Computed values

RbKNb2O6 [I4mm, no. 107] was studied in DFT-r2SCAN (remark: doubtful: the cell and its end members may not have kept one structure), where its energy of mixing ΔE_mix (reference states: KNbO3 and RbNbO3, both in space group P4mm) equals 9.008 meV/atom.